Li2SnN2 (P-3m1, #164), (10-11) facet, 10.1 Å film by DFT-PBE -> average distance from each atom to its closest neighbor 2.107 Å, separation of the film's two opposite outermost atomic planes 9.421 Å, shortest interatomic distance d_min 2.037 Å
Nb3CN2 (Immm, #71), (001) facet, 9.5 Å film by DFT-PBE -> average distance from each atom to its closest neighbor 2.138 Å, separation of the film's two opposite outermost atomic planes 7.804 Å, shortest interatomic distance d_min 2.058 Å
PbCdTe2 (P6_3mc, #186), free-standing 2D crystal, 2 layers by rVV10 -> average distance from each atom to its closest neighbor 2.930 Å, out-of-plane distance between the outermost atoms 14.26 Å, average layer spacing d_avg 8.567 Å
Mg2ZnO3 (P-3m1, #164), (10-10) facet, 5.2 Å film by DFT-PBEsol -> average distance from each atom to its closest neighbor 1.969 Å, separation of the film's two opposite outermost atomic planes 4.423 Å, shortest interatomic distance d_min 1.894 Å
IrCo (P6_3/mmc, #194), (10-10) facet, 6.9 Å film by DFT-PBE (remark: not the ground state) -> average distance from each atom to its closest neighbor 2.546 Å, separation of the film's two opposite outermost atomic planes 5.718 Å, shortest interatomic distance d_min 2.497 Å
L10 CoPt (P4/mmm, #123), (110) facet, 9.4 Å film by DFT-PBEsol -> average distance from each atom to its closest neighbor 2.573 Å, separation of the film's two opposite outermost atomic planes 7.486 Å, shortest interatomic distance d_min 2.548 Å
InScO3 (P6_3/mmc, #194), (10-10) facet, 12.0 Å film by DFT-PBE -> average distance from each atom to its closest neighbor 2.084 Å, separation of the film's two opposite outermost atomic planes 10.88 Å, shortest interatomic distance d_min 1.940 Å
L12 PdCu3, (111) facet, 8.4 Å film by DFT-PBEsol -> average distance from each atom to its closest neighbor 2.551 Å, separation of the film's two opposite outermost atomic planes 6.351 Å, shortest interatomic distance d_min 2.536 Å
In3P2As (P3m1, #156), (11-20) facet, 4.3 Å film by DFT-PBE -> average distance from each atom to its closest neighbor 2.533 Å, separation of the film's two opposite outermost atomic planes 2.867 Å, shortest interatomic distance d_min 2.509 Å
alpha-PtO2 (P-3m1), sheet, 1 layer by PBE+D3(BJ) -> average distance from each atom to its closest neighbor 2.047 Å, out-of-plane distance between the outermost atoms 1.904 Å, a-axis length 3.139 Å
NbMo (Cmmm, #65), (010) facet, 18.2 Å film by DFT-PBEsol -> average distance from each atom to its closest neighbor 2.727 Å, separation of the film's two opposite outermost atomic planes 15.92 Å, shortest interatomic distance d_min 2.655 Å
Al2B2As3Sb (Cm), (010) surface, 7.4 Å film by DFT-PBEsol -> average distance from each atom to its closest neighbor 2.188 Å, separation of the film's two opposite outermost atomic planes 6.405 Å, shortest interatomic distance d_min 2.018 Å
WReS4 (Cm, #8), free-standing 2D crystal, 2 layers by PBE+D3(BJ) -> average distance from each atom to its closest neighbor 2.392 Å, out-of-plane distance between the outermost atoms 9.337 Å, average layer spacing d_avg 6.056 Å
Ga3NAs2 (Imm2, #44), (100) facet, 3.7 Å film by DFT-PBEsol -> average distance from each atom to its closest neighbor 2.041 Å, separation of the film's two opposite outermost atomic planes 2.895 Å, shortest interatomic distance d_min 1.851 Å
ZrO2, (010)-oriented slab, about 8 Å thick, with Sn for the outermost Zr by DFT-PBE -> average distance from each atom to its closest neighbor 2.027 Å, out-of-plane distance between the outermost atoms 7.011 Å, nearest-neighbour separation between a substitutional atom and the host film 1.935 Å
emplectite CuBiS2, (100) facet, 9.2 Å film by DFT-PBEsol -> average distance from each atom to its closest neighbor 2.356 Å, separation of the film's two opposite outermost atomic planes 7.829 Å, shortest interatomic distance d_min 2.184 Å
Ba4Zr3SnP4Cl4, free-standing 2D crystal by DFT-PBEsol -> average distance from each atom to its closest neighbor 2.748 Å, out-of-plane distance between the outermost atoms 4.958 Å, a-axis length 8.339 Å, mean bond length at the Sn site for 3-fold coordination 2.715 Å, mean bond length at the Zr site for 3-fold coordination 2.557 Å
Y2Sc3N5 (C2/m, #12), (100) facet, 4.8 Å film by DFT-PBE -> average distance from each atom to its closest neighbor 2.072 Å, separation of the film's two opposite outermost atomic planes 3.388 Å, shortest interatomic distance d_min 2.040 Å
CaInAlO4 (R3m, #160), (11-20) facet, 8.5 Å film by DFT-PBEsol -> average distance from each atom to its closest neighbor 1.970 Å, separation of the film's two opposite outermost atomic planes 7.483 Å, shortest interatomic distance d_min 1.769 Å
cubic Li2S, (111) facet, 9.9 Å film by DFT-PBEsol (remark: doubtful) -> average distance from each atom to its closest neighbor 2.440 Å, separation of the film's two opposite outermost atomic planes 7.952 Å, shortest interatomic distance d_min 2.416 Å
Co2Cu (P-3m1, #164), (10-10) facet, 6.4 Å film by DFT-PBEsol -> average distance from each atom to its closest neighbor 2.374 Å, separation of the film's two opposite outermost atomic planes 5.359 Å, shortest interatomic distance d_min 2.314 Å
RuIr, (110)-oriented slab, about 8 Å thick ({100} on the underlying cubic axes), with Ag for the outermost Ir by DFT-PBEsol -> average distance from each atom to its closest neighbor 2.615 Å, out-of-plane distance between the outermost atoms 6.077 Å, nearest-neighbour separation between a substitutional atom and the host film 2.704 Å
CoPtNi (P3m1, #156), (11-20) facet, 6.5 Å film by DFT-PBEsol -> average distance from each atom to its closest neighbor 2.399 Å, separation of the film's two opposite outermost atomic planes 5.311 Å, shortest interatomic distance d_min 2.317 Å
In4GaPAs4 (R3m, #160), (11-20) facet, 6.3 Å film by DFT-PBEsol -> average distance from each atom to its closest neighbor 2.543 Å, separation of the film's two opposite outermost atomic planes 4.858 Å, shortest interatomic distance d_min 2.314 Å
ordered In0.5Ga0.5S (R3m, #160), free-standing 2D crystal, 2 layers by PBE+D3(BJ) -> average distance from each atom to its closest neighbor 2.443 Å, out-of-plane distance between the outermost atoms 12.86 Å, average layer spacing d_avg 7.916 Å
MgCd2ZnS4 (P3m1, #156), (11-20) facet, 10.0 Å film by DFT-PBEsol -> average distance from each atom to its closest neighbor 2.392 Å, separation of the film's two opposite outermost atomic planes 8.628 Å, shortest interatomic distance d_min 2.244 Å
IrNiSi2 (Pmn2_1, #31), (100) facet, 7.0 Å film by DFT-PBE -> average distance from each atom to its closest neighbor 2.309 Å, separation of the film's two opposite outermost atomic planes 5.116 Å, shortest interatomic distance d_min 2.246 Å
KI, (001) film, about 11 Å thick, with Rb for the outermost K by DFT-PBE -> average distance from each atom to its closest neighbor 3.594 Å, out-of-plane distance between the outermost atoms 7.363 Å, nearest-neighbour separation between a substitutional atom and the host film 3.594 Å
IrPd2NiSi2 (P3m1, #156), (11-20) facet, 5.9 Å film by DFT-PBEsol -> average distance from each atom to its closest neighbor 2.347 Å, separation of the film's two opposite outermost atomic planes 4.177 Å, shortest interatomic distance d_min 2.300 Å
Ga3PAs2 (Imm2, #44), (100) facet, 3.9 Å film by DFT-PBEsol -> average distance from each atom to its closest neighbor 2.336 Å, separation of the film's two opposite outermost atomic planes 2.567 Å, shortest interatomic distance d_min 2.288 Å
SrPbF4 (R-3m), (11-20) surface, 8.4 Å film by DFT-PBE -> average distance from each atom to its closest neighbor 2.406 Å, separation of the film's two opposite outermost atomic planes 6.223 Å, shortest interatomic distance d_min 2.342 Å
HfMo (Cmmm), (010) surface, 12.3 Å film by DFT-PBE -> average distance from each atom to its closest neighbor 2.772 Å, separation of the film's two opposite outermost atomic planes 10.21 Å, shortest interatomic distance d_min 2.701 Å